DFT results

PET-OMat-S (machine-learned potential) predicts that CuPt-ordered GaInSb₂ ((0001) biaxial strain, ε = +1.5%) has an average volume per atom of 34.1 Å³/atom. PBEsol predicts that Na₂SeSiZn₂ [No. 99] has a unit-cell parameter a of 4.160 angstrom, a c of 7.066 angstrom, a mass density of 3.853 g cm⁻³, an avg. NN distance rNN of 2.671 angstrom, a shortest Se–X distance (X in the first shell) of 2.774 angstrom and a maximum first-shell Se–neighbour separation r_max of 3.044 angstrom.